bare, unpassivated (100) MgO, C atom (in CH3; bonded to 3 H, and to Mg of the surface) of the adsorbed product of the step AlMe3 → AlMe2* + Me*, θ = 0.71 nm⁻² by PBEsol ΔSCF on r2SCAN+rVV10 geometries (remark: not checked against measurements; the product may have lower forms) → C 1s binding energy shift relative to C bonded to 3 H and Al in gas-phase trimethylaluminum -3.48 eV
amorphous In-Ga mixed oxide with a molar In-to-Ga ratio of 1:5, O atom (neighbours Ga at 1.90 Å (which has 5 O), Ga at 1.91 Å (4 O), Ga at 1.92 Å (3 O); 2.62 Å from the defect) at an O vacancy holding one H (charge +1; as H on metal; the missing O was bonded to 1 In and 2 Ga; nearest metals Ga at 1.8 Å, In at 2.3 Å, Ga at 3.0 Å, Ga at 3.6 Å and Ga at 3.7 Å) by LAK on r2SCAN geometries (remark: such values missed their lab check; a learned potential made the glass; includes a lasting rearrangement of the glass) → ¹⁷O quadrupolar coupling constant C_Q 4.94 MHz, electric field gradient asymmetry parameter 0.53
CH3CHI adsorbed on the Rh(111) surface precovered with 3.0 × 10^14 CH2CHCH2/cm², 1.01 nm² of surface per periodic cell by optB88-vdW//rev-vdW-DF2 (remark: the same calculation in rev-vdW-DF2 missed its lab check on clean surfaces; the layer rearranges into a higher form than its reference, and a lower one may exist; an adsorbed state may be short-lived) → formation energy E_f with respect to gaseous CH4, HI and H2 1.11 eV
pristine amorphous Al2O3, etch step PF3(g) → F (on 1 Al) + PF2 (on 1 O) (PF3 breaking its P-F bond), computational cell spanning 1.11 nm² in the surface plane by r2SCAN+rVV10 (remark: one patch of a glass that a learned potential made) → E_HOMO (slab, before reaction, vs. vacuum) -7.20 eV, LUMO level of the slab before the etch step (E_vac = 0) -2.90 eV, change Δp in the outward component of the cell's electric dipole moment from the starting surface to the activated complex -0.23 e Å
alpha-quartz SiO2 (space group P3_221), Na-Sn pair (Na_i–Sn_Si), charge state 0, total spin 1/2, approximate point group C1 by HSE06 → N↑ − N↓ summed over all Na atoms 0.00 electrons, N↑ − N↓ summed over all O atoms 0.49 electrons, N↑ − N↓ summed over all Si atoms 0.01 electrons, N↑ − N↓ summed over all Sn atoms 0.50 electrons
amorphous In-Zn mixed oxide with a molar In-to-Zn ratio of 2:1, In atom (bonded to 5 O; 3.87 Å from the defect) at two interstitial H from a split H2 (charge 0; as one H on metal and a hydroxyl; the metals nearest to either H are Zn at 1.6 Å, Zn at 1.7 Å, In at 2.6 Å, Zn at 2.6 Å and In at 2.6 Å) by HSE06 on r2SCAN geometries (remark: such values missed their lab check, which had only other elements; a learned potential made the glass) → C_Q (e²qQ/h) of ¹¹⁵In -217 MHz
polar o-Hf0.5Zr0.5O2 co-doped with cation-site Sc (6.25%) and anion-site Cl (3.12%), σ = 0, Hf15Zr15Sc2O62Cl2 SQS (one configuration), homogeneous P reversal through P4_2/nmc by PBEsol (remark: the same calculation in r2SCAN+rVV10 missed its lab check; the tetragonal structure is distorted; real films switch at far lower fields) → forward intrinsic coercive field (maximum-slope estimate from the switching path) 18.3 MV/cm, homogeneous-switching coercive field from the path's steepest slope, backward 15.0 MV/cm
tetragonal (P42/nmc) phase of HfO2 doped with Sr on 6.25% of cation sites, with 3.12% of the O sites vacant for charge compensation, epitaxial constraint: polar phase (111), biaxial strain +2%, orientation of lowest energy for this phase, 1 SQS, Hf30Sr2O62 by HSE06 on r2SCAN+rVV10 geometries (remark: not checked against measurements; the polar phase is strongly distorted; the tetragonal cell is distorted, and is tetragonal only on average) → HOMO energy relative to the polar Pca2_1 film, anion-aligned 0.00 eV, ΔE_CBM vs polar Pca21 film (anion alignment) 0.32 eV